Relaxed structures from a DFT study of these cases:
- MoO2Cl2 adsorbed on a full inhibitor layer of butanethiol (bound by BuSH → C4H9S* + ½ H2; 5.7 per nm²) on bare Ir(111)
- the reaction [C4H9S]* + MoO2Cl2 → Cl* + [C4H9S]MoO2Cl at a full inhibitor layer of butanethiol (bound by BuSH → C4H9S* + ½ H2; 5.7 per nm²) on bare Ir(111)
- MoO2Cl2 adsorbed on a full inhibitor layer of butanethiol (bound by BuSH → C4H9S* + ½ H2; 5.7 per nm²), less one molecule per cell, on bare Ir(111)
- the reaction [C4H9S]* + MoO2Cl2 → Cl* + [C4H9S]MoO2Cl at a full inhibitor layer of butanethiol (bound by BuSH → C4H9S* + ½ H2; 5.7 per nm²), less one molecule per cell, on bare Ir(111)
- the reaction MoO2Cl2 → MoO2Cl* + Cl* at a full inhibitor layer of butanethiol (bound by BuSH → C4H9S* + ½ H2; 5.7 per nm²), less one molecule per cell, on bare Ir(111)

They can include metastable forms and reference structures, such as a clean host or a free molecule. Learned potentials proposed many of the starting structures, and made any amorphous part.

A slab (C36Cl2H81Ir100MoO2S9), relaxed in r2SCAN+rVV10 with the first 50 atoms held:
231
Lattice="13.5546 0 0 -6.7773 11.7386 0 0 0 30" pbc="T T F"
Ir 0 1.565 6
Ir 2.711 1.565 6
Ir 5.422 1.565 6
Ir 8.133 1.565 6
Ir 10.844 1.565 6
Ir -1.355 3.913 6
Ir 1.356 3.913 6
Ir 4.066 3.913 6
Ir 6.777 3.913 6
Ir 9.488 3.913 6
Ir -2.711 6.261 6
Ir 0 6.261 6
Ir 2.711 6.261 6
Ir 5.422 6.261 6
Ir 8.133 6.261 6
Ir -4.066 8.608 6
Ir -1.355 8.608 6
Ir 1.356 8.608 6
Ir 4.066 8.608 6
Ir 6.777 8.608 6
Ir -5.422 10.956 6
Ir -2.711 10.956 6
Ir 0 10.956 6
Ir 2.711 10.956 6
Ir 5.422 10.956 6
Ir 1.355 0.783 8.213
Ir 4.066 0.783 8.213
Ir 6.777 0.783 8.213
Ir 9.488 0.783 8.213
Ir 12.199 0.783 8.213
Ir 0 3.13 8.213
Ir 2.711 3.13 8.213
Ir 5.422 3.13 8.213
Ir 8.133 3.13 8.213
Ir 10.844 3.13 8.213
Ir -1.356 5.478 8.213
Ir 1.355 5.478 8.213
Ir 4.066 5.478 8.213
Ir 6.777 5.478 8.213
Ir 9.488 5.478 8.213
Ir -2.711 7.826 8.213
Ir 0 7.826 8.213
Ir 2.711 7.826 8.213
Ir 5.422 7.826 8.213
Ir 8.133 7.826 8.213
Ir -4.066 10.174 8.213
Ir -1.355 10.174 8.213
Ir 1.355 10.174 8.213
Ir 4.066 10.174 8.213
Ir 6.777 10.174 8.213
Ir 2.719 0.013 10.425
Ir 5.405 0.014 10.43
Ir 10.858 0.005 10.428
Ir -1.35 2.339 10.396
Ir 1.335 2.348 10.431
Ir 4.06 2.344 10.399
Ir 6.782 2.341 10.413
Ir 9.49 2.337 10.387
Ir -2.709 4.691 10.368
Ir -0.004 4.696 10.424
Ir 2.718 4.714 10.401
Ir 5.431 4.686 10.389
Ir 8.128 4.685 10.429
Ir -1.348 7.044 10.383
Ir 1.361 7.044 10.384
Ir 6.788 7.037 10.373
Ir 9.488 7.038 10.369
Ir 4.07 7.051 10.382
Ir -5.405 9.394 10.393
Ir -2.714 9.386 10.441
Ir -0.002 9.388 10.372
Ir 2.728 9.4 10.408
Ir 5.426 9.401 10.416
Ir -6.754 11.729 10.428
Ir 1.356 11.735 10.383
Ir 4.08 3.966 12.531
Ir -2.709 6.24 12.511
Ir 5.457 6.251 12.54
Ir 6.755 8.607 12.516
Ir 1.356 8.651 12.51
Ir -0.039 10.93 12.521
Ir 8.128 1.495 12.603
Ir 2.684 1.614 12.633
Ir 10.823 1.574 12.573
Ir 6.786 3.917 12.646
Ir 9.486 3.919 12.571
Ir -1.325 3.962 12.606
Ir 1.344 3.96 12.588
Ir 8.12 6.24 12.632
Ir 0.002 6.264 12.639
Ir 2.73 6.29 12.636
Ir -4.076 8.524 12.61
Ir -1.355 8.588 12.641
Ir 4.09 8.611 12.647
Ir -5.357 10.936 12.636
Ir 5.445 10.926 12.65
Ir -0.018 1.537 12.658
Ir 5.417 1.577 12.68
Ir 2.679 10.931 12.664
Ir -2.689 10.98 12.659
S 10.774 3.206 14.339
S 2.35 3.153 14.458
S 3.732 7.264 14.496
S 8.837 7.278 14.55
S -0.368 7.599 14.497
S 13.096 0.144 14.563
S 8.788 0.33 14.558
S 6.294 2.72 14.568
S -3.942 10.621 14.562
H 6.462 0.048 15.113
H 7.173 8.964 15.066
H -2.345 6.375 15.161
H 2.214 8.968 15.244
H 0.173 3.719 15.35
H 0.569 10.274 15.347
H 4.822 4.467 15.472
H 6.636 7.329 15.51
C 7.477 8.027 15.548
C 0.605 11.353 15.514
H 2.079 0.916 15.577
H 9.115 4.426 15.594
H 3.843 0.752 15.692
C -1.442 6.697 15.685
H 4.244 11.526 15.724
C 2.889 0.236 15.814
C 1.031 3.217 15.797
C 2.706 8.142 15.758
C 11.878 0.431 15.921
H 11.542 1.466 15.884
H 9.098 2.68 15.93
C 5.261 3.545 15.858
C 9.734 3.568 15.862
H -0.856 5.808 15.943
H 0.742 2.193 16.043
H 4.449 2.849 16.084
H 1.946 7.431 16.091
H 4.403 9.223 16.522
H -2.282 8.447 16.599
H 1.895 4.968 16.696
H 6.802 4.621 16.903
C -1.751 7.538 16.908
C 3.582 8.605 16.908
H -4.607 8.771 16.911
C 1.598 3.954 16.995
C 7.981 8.264 16.962
C 0.774 11.712 16.987
H 8.057 0.943 17.074
H 11.407 3.092 17.143
C 6.137 3.771 17.084
C 10.571 3.798 17.102
H -2.535 4.794 17.056
H 4.817 6.858 17.134
C 12.557 0.097 17.237
H 5.613 0.844 17.174
H 6.789 2.903 17.238
H 0.066 8.659 17.237
H -5.031 10.846 17.218
H 6.139 10.8 17.211
C -4.071 11.364 17.19
H 2.512 3.458 17.336
H 8.792 6.311 17.305
H -0.104 0.721 17.362
H -3.303 10.602 17.367
H -2.457 6.97 17.53
H 7.296 8.961 17.46
H -1.127 10.872 17.542
H 1.416 10.986 17.496
H 2.975 9.252 17.553
C 6.199 0.07 17.683
C 4.134 7.458 17.747
C -0.527 7.894 17.75
H -0.277 4.599 17.845
H 0.122 7.012 17.827
C 8.116 7.012 17.809
H 7.142 6.516 17.869
H 3.303 6.794 18.015
H 1.909 1.346 18.211
C 0.603 4.023 18.152
H 4.618 4.826 18.201
C 2.741 0.641 18.325
H 3.655 1.238 18.26
C 5.309 3.99 18.35
H 8.879 4.335 18.325
C 11.648 0.284 18.448
H 11.219 1.292 18.433
H 0.236 3.013 18.374
C 9.751 3.677 18.386
H 4.025 11.33 18.385
H 9.356 2.658 18.473
H 4.681 3.105 18.507
H 5.656 8.611 18.772
C 4.833 7.933 19.012
C -0.898 8.369 19.147
H -1.58 9.223 19.107
C 6.328 0.395 19.162
H 1.561 5.654 19.221
C 8.627 7.327 19.208
H -3.971 7.856 19.165
H 7.01 1.234 19.316
C 1.211 4.634 19.407
H -2.563 5.034 19.533
H 6.749 5.142 19.501
H 5.371 0.654 19.616
C 10.577 4.024 19.616
C 6.156 4.23 19.593
H 5.248 7.098 19.581
C 12.412 0.073 19.748
H 11.415 3.331 19.737
H 2.07 4.05 19.748
H -1.401 7.576 19.708
H 7.923 7.969 19.744
H 4.143 8.475 19.659
H -0.017 8.675 19.711
H -0.048 11.277 19.706
C -4.121 11.694 19.683
H -0.293 0.759 19.812
H 6.848 3.404 19.767
H 8.773 6.424 19.804
O 2.21 10.033 19.817
H 6.024 10.793 19.817
H -3.277 11.017 19.83
H -5.034 11.1 19.76
H 0.487 4.676 20.222
H 2.657 0.675 20.504
H 9.978 3.981 20.527
H 5.531 4.332 20.482
H 11.788 0.248 20.625
Cl 9.166 1.147 21.436
Mo 2.297 10.608 21.412
O 3.655 9.968 22.178
Cl 0.416 10.005 22.528

A slab (C36Cl2H81Ir100MoO2S9), relaxed in r2SCAN+rVV10 with the first 50 atoms held:
231
Lattice="13.5546 0 0 -6.7773 11.7386 0 0 0 30" pbc="T T F"
Ir 0 1.565 6
Ir 2.711 1.565 6
Ir 5.422 1.565 6
Ir 8.133 1.565 6
Ir 10.844 1.565 6
Ir -1.355 3.913 6
Ir 1.356 3.913 6
Ir 4.066 3.913 6
Ir 6.777 3.913 6
Ir 9.488 3.913 6
Ir -2.711 6.261 6
Ir 0 6.261 6
Ir 2.711 6.261 6
Ir 5.422 6.261 6
Ir 8.133 6.261 6
Ir -4.066 8.608 6
Ir -1.355 8.608 6
Ir 1.356 8.608 6
Ir 4.066 8.608 6
Ir 6.777 8.608 6
Ir -5.422 10.956 6
Ir -2.711 10.956 6
Ir 0 10.956 6
Ir 2.711 10.956 6
Ir 5.422 10.956 6
Ir 1.355 0.783 8.213
Ir 4.066 0.783 8.213
Ir 6.777 0.783 8.213
Ir 9.488 0.783 8.213
Ir 12.199 0.783 8.213
Ir 0 3.13 8.213
Ir 2.711 3.13 8.213
Ir 5.422 3.13 8.213
Ir 8.133 3.13 8.213
Ir 10.844 3.13 8.213
Ir -1.356 5.478 8.213
Ir 1.355 5.478 8.213
Ir 4.066 5.478 8.213
Ir 6.777 5.478 8.213
Ir 9.488 5.478 8.213
Ir -2.711 7.826 8.213
Ir 0 7.826 8.213
Ir 2.711 7.826 8.213
Ir 5.422 7.826 8.213
Ir 8.133 7.826 8.213
Ir -4.066 10.174 8.213
Ir -1.355 10.174 8.213
Ir 1.355 10.174 8.213
Ir 4.066 10.174 8.213
Ir 6.777 10.174 8.213
Ir 2.72 0.014 10.423
Ir 5.406 0.013 10.428
Ir 10.858 0.005 10.43
Ir -1.349 2.339 10.399
Ir 1.338 2.349 10.429
Ir 4.06 2.344 10.398
Ir 6.783 2.341 10.414
Ir 9.49 2.338 10.388
Ir -2.708 4.691 10.367
Ir -0.005 4.695 10.423
Ir 2.719 4.715 10.401
Ir 5.43 4.686 10.389
Ir 8.126 4.685 10.428
Ir -1.347 7.044 10.383
Ir 1.362 7.044 10.381
Ir 6.787 7.037 10.373
Ir 9.488 7.037 10.367
Ir 4.071 7.053 10.38
Ir -5.405 9.393 10.393
Ir -2.714 9.386 10.441
Ir -0.001 9.388 10.372
Ir 2.728 9.4 10.406
Ir 5.426 9.404 10.418
Ir -6.754 11.731 10.428
Ir 1.357 11.735 10.383
Ir 4.078 3.964 12.529
Ir -2.707 6.238 12.509
Ir 5.456 6.251 12.54
Ir 1.355 8.649 12.508
Ir 6.754 8.607 12.517
Ir -0.041 10.929 12.519
Ir 8.126 1.492 12.604
Ir 2.685 1.614 12.634
Ir 10.822 1.579 12.58
Ir 6.783 3.918 12.646
Ir 9.484 3.921 12.57
Ir -1.325 3.958 12.599
Ir 1.341 3.959 12.589
Ir 8.119 6.239 12.632
Ir 0.002 6.261 12.638
Ir 2.73 6.289 12.634
Ir -4.076 8.521 12.608
Ir -1.355 8.587 12.641
Ir 4.089 8.613 12.645
Ir -5.357 10.932 12.63
Ir -0.014 1.536 12.658
Ir 5.415 1.575 12.678
Ir 2.678 10.928 12.66
Ir 5.443 10.928 12.656
Ir -2.69 10.98 12.656
S 10.742 3.201 14.344
S 2.339 3.151 14.461
S 3.727 7.268 14.494
S -0.366 7.595 14.494
S 13.116 0.166 14.557
S 8.776 0.307 14.557
S 6.29 2.717 14.566
S 8.836 7.273 14.552
S -3.937 10.608 14.559
H 6.45 0.041 15.111
H 7.182 8.969 15.075
H -2.341 6.373 15.166
H 2.214 8.979 15.243
H 0.541 10.256 15.334
H 0.134 3.623 15.353
H 4.817 4.459 15.475
H 6.631 7.335 15.504
C 0.588 11.333 15.509
H 2.126 0.922 15.563
H 8.952 4.218 15.601
C 7.477 8.026 15.551
H 10.977 0.162 15.697
H 3.881 0.711 15.699
C -1.439 6.7 15.689
C 2.913 0.219 15.81
C 1.024 3.184 15.807
C 2.697 8.147 15.756
C 11.952 0.599 15.915
H 11.85 1.684 15.925
C 5.249 3.532 15.856
C 9.684 3.46 15.882
H 9.179 2.496 15.99
H -0.854 5.814 15.958
H 0.799 2.156 16.097
H 4.433 2.837 16.068
H 1.933 7.439 16.082
H 4.395 9.218 16.526
H 1.791 5.01 16.646
H -2.264 8.47 16.582
H 6.792 4.586 16.924
C -1.751 7.554 16.903
C 3.573 8.599 16.909
H -4.604 8.737 16.931
C 1.56 3.989 16.976
H -2.717 4.872 17.008
C 7.974 8.249 16.97
C 0.757 11.678 16.985
H 8.04 0.908 17.084
C 6.113 3.743 17.093
C 10.5 3.836 17.099
H 4.799 6.841 17.115
C 12.531 0.097 17.226
H 5.599 0.812 17.18
H 11.406 3.224 17.157
H -5.045 10.845 17.195
H 5.947 10.758 17.163
C -4.079 11.355 17.184
H 6.751 2.865 17.253
H 2.507 3.557 17.317
H 8.737 6.274 17.311
H 0.077 8.655 17.254
H -0.05 0.569 17.403
H -3.322 10.586 17.38
H -2.473 7.002 17.519
H 7.299 8.959 17.464
H -1.147 10.834 17.523
H 1.4 10.946 17.487
H 2.97 9.244 17.56
C 6.182 0.029 17.68
C 4.118 7.439 17.734
H 0.109 7.005 17.837
C 8.074 6.99 17.813
C -0.53 7.894 17.757
H -0.325 4.574 17.852
H 7.088 6.517 17.865
H 3.282 6.775 17.992
C 0.578 4.028 18.147
H 1.909 1.362 18.168
H 4.601 4.826 18.189
C 2.721 0.639 18.313
H 3.65 1.216 18.27
C 5.27 3.974 18.347
H 8.8 4.283 18.348
H 3.905 11.555 18.301
C 11.611 0.386 18.409
H 11.329 1.443 18.392
H 0.247 3.006 18.376
C 9.708 3.675 18.397
H 9.374 2.635 18.495
H 4.62 3.103 18.491
H 5.656 8.554 18.776
C 4.817 7.892 19.006
H -1.593 9.22 19.111
C 6.306 0.33 19.164
H 1.504 5.687 19.2
C 8.582 7.29 19.217
H -3.994 7.777 19.184
C -0.912 8.365 19.153
H 6.994 1.162 19.334
C 1.185 4.659 19.393
H -2.65 5.097 19.516
H 6.724 5.086 19.52
H 5.347 0.591 19.615
C 10.536 4.071 19.612
C 6.102 4.193 19.604
H 5.209 7.046 19.575
H 4.131 8.447 19.649
C 12.275 0.066 19.74
H 11.404 3.416 19.728
H 2.063 4.099 19.724
H -1.42 7.571 19.707
H 7.899 7.963 19.742
H -0.036 8.668 19.728
H -5.117 11.122 19.724
H -0.086 11.201 19.699
C -4.196 11.707 19.674
H 6.765 3.346 19.793
H 8.682 6.384 19.818
O 2.318 10.12 19.845
H 5.75 10.743 19.816
H -0.356 0.639 19.861
H -3.364 11.022 19.858
H 0.469 4.684 20.217
H 2.562 0.697 20.487
H 9.95 4.009 20.531
H 5.464 4.316 20.481
H 11.628 0.317 20.581
Mo 2.161 10.623 21.459
Cl 9.053 1.157 21.592
O 0.693 10.079 22.086
Cl 3.878 9.772 22.67

A slab (C36H81Ir100S9), relaxed in r2SCAN+rVV10 with the first 50 atoms held:
226
Lattice="13.5546 0 0 -6.7773 11.7386 0 0 0 27.5" pbc="T T F"
Ir 0 1.565 6
Ir 2.711 1.565 6
Ir 5.422 1.565 6
Ir 8.133 1.565 6
Ir 10.844 1.565 6
Ir -1.355 3.913 6
Ir 1.356 3.913 6
Ir 4.066 3.913 6
Ir 6.777 3.913 6
Ir 9.488 3.913 6
Ir -2.711 6.261 6
Ir 0 6.261 6
Ir 2.711 6.261 6
Ir 5.422 6.261 6
Ir 8.133 6.261 6
Ir -4.066 8.608 6
Ir -1.355 8.608 6
Ir 1.356 8.608 6
Ir 4.066 8.608 6
Ir 6.777 8.608 6
Ir -5.422 10.956 6
Ir -2.711 10.956 6
Ir 0 10.956 6
Ir 2.711 10.956 6
Ir 5.422 10.956 6
Ir 1.355 0.783 8.213
Ir 4.066 0.783 8.213
Ir 6.777 0.783 8.213
Ir 9.488 0.783 8.213
Ir 12.199 0.783 8.213
Ir 0 3.13 8.213
Ir 2.711 3.13 8.213
Ir 5.422 3.13 8.213
Ir 8.133 3.13 8.213
Ir 10.844 3.13 8.213
Ir -1.356 5.478 8.213
Ir 1.355 5.478 8.213
Ir 4.066 5.478 8.213
Ir 6.777 5.478 8.213
Ir 9.488 5.478 8.213
Ir -2.711 7.826 8.213
Ir 0 7.826 8.213
Ir 2.711 7.826 8.213
Ir 5.422 7.826 8.213
Ir 8.133 7.826 8.213
Ir -4.066 10.174 8.213
Ir -1.355 10.174 8.213
Ir 1.355 10.174 8.213
Ir 4.066 10.174 8.213
Ir 6.777 10.174 8.213
Ir 0.008 0.018 10.407
Ir 5.406 0.008 10.432
Ir 10.856 0 10.395
Ir -1.338 2.345 10.401
Ir 1.343 2.345 10.411
Ir 4.068 2.343 10.376
Ir 6.786 2.344 10.412
Ir 9.495 2.341 10.377
Ir -2.71 4.695 10.385
Ir 0.002 4.691 10.447
Ir 2.705 4.709 10.425
Ir 5.432 4.691 10.379
Ir 8.132 4.693 10.439
Ir -1.351 7.04 10.385
Ir 1.355 7.04 10.395
Ir 4.063 7.046 10.384
Ir 6.785 7.036 10.373
Ir 9.486 7.042 10.376
Ir -5.41 9.394 10.379
Ir -2.708 9.387 10.435
Ir 0 9.39 10.372
Ir 2.723 9.395 10.42
Ir 5.42 9.394 10.416
Ir -4.056 11.732 10.392
Ir 1.357 11.734 10.388
Ir 2.749 1.542 12.546
Ir 10.862 1.56 12.518
Ir 4.049 3.927 12.513
Ir 5.451 6.242 12.539
Ir -2.714 6.258 12.527
Ir 6.763 8.61 12.512
Ir 1.361 8.651 12.535
Ir -5.389 10.94 12.542
Ir -0.019 10.941 12.529
Ir 8.152 1.512 12.601
Ir 1.367 3.927 12.619
Ir 6.782 3.915 12.645
Ir 9.481 3.902 12.575
Ir -1.396 3.958 12.649
Ir 8.105 6.256 12.649
Ir -4.09 8.606 12.606
Ir -1.349 8.595 12.599
Ir 4.09 8.609 12.646
Ir 5.425 10.936 12.628
Ir 5.407 1.583 12.66
Ir 2.728 6.248 12.663
Ir -0.018 6.259 12.651
Ir 2.681 10.935 12.669
Ir -2.711 10.956 12.697
Ir 0.03 1.553 12.954
S -0.26 7.714 14.448
S 8.979 0.48 14.533
S 10.695 3.463 14.471
S 3.762 7.249 14.496
S 8.854 7.424 14.503
S 1.202 2.798 14.584
S 6.137 2.754 14.551
S 6.364 11.642 14.569
H 4.273 4.321 14.938
S -2.569 10.552 14.956
H 6.692 0.049 15.258
H -0.342 4.493 15.336
H 2.284 8.962 15.341
H 6.639 7.958 15.386
H 7.78 9.323 15.513
H 2.334 0.222 15.558
C 4.875 3.64 15.554
H 8.864 4.457 15.608
H 11.62 1.432 15.698
H 10.252 5.543 15.693
H -2.349 7.695 15.651
C 7.66 8.245 15.655
C 0.902 11.66 15.707
C 0.203 3.7 15.846
C 9.936 4.509 15.818
C 2.779 8.108 15.803
H 3.88 1.006 15.873
C -1.348 7.34 15.904
H 1.049 10.593 15.899
C 3.339 0.06 15.955
C 12.054 0.465 15.956
H 4.203 2.877 15.956
H -1.359 6.254 16.023
H 4.464 11.475 16.006
H 2.017 7.398 16.134
H -0.511 2.988 16.264
H 6.098 5.264 16.251
H 1.737 5.055 16.465
H 4.502 9.154 16.548
H 7.921 1.82 16.672
C 5.599 4.379 16.668
C 1.159 4.23 16.9
C 3.705 8.507 16.936
H -0.635 9.101 16.894
C 7.847 0.766 16.964
H 0.211 1.108 17.087
H 6.389 3.733 17.074
C 8.061 7.807 17.055
C -0.79 8.042 17.13
C 12.874 0.486 17.232
H 10.06 2.859 17.176
H 1.887 3.454 17.169
C 10.276 3.934 17.176
H 7.879 6.732 17.169
H -4.411 7.942 17.158
H 4.2 7.612 17.33
H 5.77 0.928 17.425
H -2.205 4.038 17.365
H 3.868 5.425 17.385
H 0.193 7.627 17.381
H 6.467 11.215 17.435
C -3.469 11.303 17.395
H 8.794 0.516 17.461
H -4.199 10.49 17.48
H -2.499 10.859 17.644
H 2.591 10.181 17.7
C 4.651 4.776 17.792
C 6.684 0.598 17.93
H -0.352 5.401 17.894
H 7.514 9.643 18.021
H 8.429 4.477 18.135
H -2.653 8.443 18.107
H 6.284 8.41 18.114
C 2.965 9.219 18.067
H -0.232 11.272 18.149
H 2.027 1.108 18.19
H 4.14 3.875 18.155
C 0.435 4.689 18.162
C 7.364 8.57 18.173
H 3.739 1.452 18.331
H 11.809 2.038 18.273
C 9.504 4.598 18.312
H 9.692 5.676 18.302
C -1.716 7.925 18.336
H 2.077 8.64 18.345
C 2.995 0.65 18.418
C 12.088 0.994 18.437
H 11.145 0.441 18.516
H -1.978 6.873 18.502
H -0.075 3.827 18.61
H 5.869 6.367 18.606
H 1.864 6.205 18.776
C 5.358 5.465 18.947
H 7.03 2.439 19.023
H 4.744 9.992 19.038
C 6.878 1.374 19.224
C 1.368 5.32 19.187
C 3.843 9.429 19.293
H 6.112 4.807 19.393
H 2.151 4.62 19.489
H -0.844 9.559 19.466
C 7.884 8.182 19.551
H -4.608 8.422 19.645
C -1.103 8.505 19.603
C 12.87 0.876 19.737
H 0.232 1.471 19.701
H 9.677 2.943 19.703
C 9.878 4.017 19.669
H 4.659 5.753 19.737
H 7.772 7.109 19.73
H 4.165 8.47 19.71
C 2.987 0.104 19.84
H 7.757 1.016 19.767
H 6.014 1.28 19.886
H 10.943 4.161 19.873
H -0.186 7.975 19.872
H 6.389 11.579 19.93
H -4.564 11.08 19.96
H 0.826 5.626 20.085
H 3.317 9.979 20.077
H -2.83 11.376 20.08
H 7.351 8.711 20.345
H -1.79 8.438 20.449
H 9.317 4.489 20.479
H 2.802 0.889 20.577
H 12.281 1.22 20.59

A slab (C36Cl2H81Ir100MoO2S9), relaxed in r2SCAN+rVV10 with the first 50 atoms held:
231
Lattice="13.5546 0 0 -6.7773 11.7386 0 0 0 30" pbc="T T F"
Ir 0 1.565 6
Ir 2.711 1.565 6
Ir 5.422 1.565 6
Ir 8.133 1.565 6
Ir 10.844 1.565 6
Ir -1.355 3.913 6
Ir 1.356 3.913 6
Ir 4.066 3.913 6
Ir 6.777 3.913 6
Ir 9.488 3.913 6
Ir -2.711 6.261 6
Ir 0 6.261 6
Ir 2.711 6.261 6
Ir 5.422 6.261 6
Ir 8.133 6.261 6
Ir -4.066 8.608 6
Ir -1.355 8.608 6
Ir 1.356 8.608 6
Ir 4.066 8.608 6
Ir 6.777 8.608 6
Ir -5.422 10.956 6
Ir -2.711 10.956 6
Ir 0 10.956 6
Ir 2.711 10.956 6
Ir 5.422 10.956 6
Ir 1.355 0.783 8.213
Ir 4.066 0.783 8.213
Ir 6.777 0.783 8.213
Ir 9.488 0.783 8.213
Ir 12.199 0.783 8.213
Ir 0 3.13 8.213
Ir 2.711 3.13 8.213
Ir 5.422 3.13 8.213
Ir 8.133 3.13 8.213
Ir 10.844 3.13 8.213
Ir -1.356 5.478 8.213
Ir 1.355 5.478 8.213
Ir 4.066 5.478 8.213
Ir 6.777 5.478 8.213
Ir 9.488 5.478 8.213
Ir -2.711 7.826 8.213
Ir 0 7.826 8.213
Ir 2.711 7.826 8.213
Ir 5.422 7.826 8.213
Ir 8.133 7.826 8.213
Ir -4.066 10.174 8.213
Ir -1.355 10.174 8.213
Ir 1.355 10.174 8.213
Ir 4.066 10.174 8.213
Ir 6.777 10.174 8.213
Ir 0.013 0.011 10.394
Ir 2.723 0.005 10.393
Ir 5.406 0.006 10.425
Ir 10.859 0.001 10.391
Ir -1.335 2.34 10.4
Ir 1.347 2.342 10.4
Ir 6.786 2.345 10.403
Ir 9.497 2.341 10.374
Ir 4.076 2.353 10.43
Ir -2.706 4.696 10.381
Ir 0.001 4.693 10.431
Ir 2.712 4.702 10.426
Ir 5.416 4.685 10.425
Ir 8.124 4.694 10.449
Ir -1.347 7.044 10.378
Ir 1.359 7.043 10.377
Ir 4.086 7.037 10.434
Ir 6.775 7.033 10.389
Ir 9.489 7.04 10.372
Ir -5.407 9.387 10.378
Ir -2.707 9.396 10.429
Ir -0.002 9.389 10.374
Ir 2.716 9.386 10.41
Ir 5.416 9.386 10.419
Ir 1.359 11.728 10.38
Ir 10.864 1.564 12.515
Ir -2.702 6.257 12.521
Ir 1.387 8.635 12.543
Ir 6.772 8.621 12.509
Ir -5.385 10.931 12.534
Ir -0.019 10.941 12.526
Ir 2.738 1.521 12.565
Ir 8.163 1.508 12.58
Ir 1.318 3.914 12.581
Ir 4.018 3.928 12.61
Ir 6.794 3.889 12.612
Ir 9.488 3.903 12.582
Ir 0.006 6.262 12.625
Ir 2.713 6.293 12.632
Ir 5.475 6.25 12.624
Ir 8.16 6.275 12.625
Ir -4.064 8.597 12.596
Ir -1.348 8.6 12.596
Ir 2.692 10.934 12.636
Ir 5.434 10.939 12.604
Ir 5.438 1.558 12.667
Ir -1.381 3.97 12.656
Ir 4.058 8.635 12.682
Ir -2.709 10.948 12.704
Ir 0.007 1.531 12.908
S -0.208 7.728 14.405
S 8.99 0.448 14.502
S 1.275 2.662 14.489
S 10.732 3.442 14.455
S 8.912 7.467 14.531
S 6.403 2.531 14.55
O 3.597 4.209 14.587
S 6.353 11.644 14.552
Cl 5.898 5.905 14.946
S 4.13 8.281 14.97
S -2.44 10.638 14.963
Mo 3.263 5.907 15.11
H 7.987 9.548 15.149
H 6.747 8.29 15.311
H 6.767 0.271 15.439
C 7.787 8.547 15.524
H 0.088 4.389 15.635
H -2.259 7.481 15.617
H 0.846 10.481 15.581
H 8.897 4.327 15.677
H 10.236 5.484 15.707
H 2.908 10.157 15.676
C 0.948 11.561 15.692
H 11.651 1.409 15.762
H 4.363 3.01 15.838
C 9.973 4.436 15.842
O 1.698 6.048 15.751
C 12.031 0.403 15.946
H 3.155 0.821 15.885
C 0.362 3.379 15.938
H -1.138 6.108 15.895
C -1.231 7.195 15.852
H -4.64 11.123 15.876
H 4.407 11.46 15.903
C 5.325 2.552 16.047
H -0.539 2.784 16.081
H 2.043 8.685 16.11
C 3.02 9.169 16.107
C -3.626 11.482 16.07
H 5.178 1.476 16.195
H 2.239 3.804 16.906
H 8.466 1.319 17.031
C 8.099 8.446 17.005
H -0.78 8.949 16.99
C 8.229 0.249 17.063
H 0.231 0.751 17.139
H 6.154 4.249 17.074
C -0.722 7.861 17.113
H -4.369 8.484 17.148
C 12.812 0.263 17.241
H 10.251 2.783 17.173
C 6.015 3.179 17.246
C 1.269 3.368 17.156
C 10.414 3.867 17.173
H -2.064 4.024 17.298
H 7.94 6.321 17.27
H 0.329 7.599 17.262
H 2.396 11.483 17.287
H 7.011 2.741 17.386
H 6.247 10.94 17.414
H 1.462 2.336 17.464
Cl 4.029 5.953 17.465
H 6.445 7.177 17.532
H 4.509 8.516 17.539
C 3.662 9.206 17.501
H 7.706 9.355 17.481
C -3.169 11.14 17.483
H -3.081 10.052 17.576
H -2.157 11.525 17.629
C 7.522 7.232 17.712
H 4.077 10.202 17.683
H 6.331 0.559 17.981
H 0.527 5.19 17.997
H 8.6 4.305 18.242
H -2.585 7.705 18.181
H 0.168 10.677 18.19
C 0.461 11.731 18.186
H 11.951 1.921 18.294
H 4.164 3.33 18.316
C 0.669 4.153 18.32
H 9.803 5.57 18.331
C -1.533 7.439 18.335
C 12.081 0.847 18.446
C 9.674 4.485 18.354
H -1.504 6.347 18.426
H 2.318 7.837 18.44
H -5.085 11.305 18.445
H 11.069 0.429 18.506
C 5.182 2.983 18.512
H 2.674 1.018 18.552
H -0.323 3.753 18.559
C 2.706 8.842 18.629
H 1.848 9.52 18.629
C -4.063 11.663 18.597
H 5.105 1.916 18.75
C 7.794 7.278 19.209
H 2.507 4.595 19.371
H 8.863 7.38 19.421
C 7.792 0.397 19.544
H 8.065 1.456 19.546
H 5.735 4.815 19.502
C 1.545 4.117 19.565
C -1.019 8.076 19.619
H -1.066 9.166 19.56
H 0.251 1.076 19.737
H 10.038 2.855 19.742
C 5.748 3.742 19.703
C 10.156 3.94 19.692
H 7.439 6.379 19.715
H 7.291 8.137 19.664
C 12.82 0.606 19.754
H -2.339 4.163 19.849
H 0.023 7.798 19.8
H 1.91 11.561 19.796
H 1.735 3.089 19.886
H 6.781 3.448 19.911
H 6.188 11.276 19.934
H 4.221 8.147 20.002
C 3.404 8.874 19.98
H -3.56 10.134 20.048
C -3.571 11.224 19.97
H 3.831 9.861 20.183
H -2.552 11.579 20.152
H 7.061 0.242 20.34
H 1.069 4.642 20.397
H 9.597 4.378 20.521
H -1.607 7.763 20.484
H 12.269 1.017 20.602
H 5.162 3.561 20.607
H 2.719 8.634 20.796
H -4.207 11.611 20.769
